Within r2SCAN+U, V3O7 (C2/c, #15) is found to have a shear modulus of 50 GPa and a Young's modulus of 125 GPa.